Simulation summary

Compound; Symmetry; Functional; Result
VPO4·H2O; C2/c; r2SCAN+U; "depth of the opposite-spin VBM below the overall VBM 1.47 eV; fully spin-polarised energy range at the bottom of the conduction band 1.30 eV"
CaAgRhF6; P4_2nm; r²SCAN; "n(Ag 4d) per atom summed over filled states 9.9; centre of gravity of the occupied Ag 4d states with respect to the top of the valence band -1.11 eV; n(Rh 4d) per atom summed over filled states 7.0; centre of gravity of the occupied Rh 4d states with respect to the top of the valence band -2.05 eV; n(F 2p) per atom summed over filled states 5.7; centre of gravity of the occupied F 2p states with respect to the top of the valence band -4.67 eV"